Calculated properties

SnPbSeTe in P4/nmm, (100) surface, 6.6 Å film; MACE-MPA-0 (machine-learned potential); surface energy: 0.32 J/m2
orthorhombic F4FeMg in No. 65, (100) slab, 10.0 Å thick film; PBE+U (remark: doubtful: it includes the strain energy of another functional's geometry); surface energy: 1.19 J/m2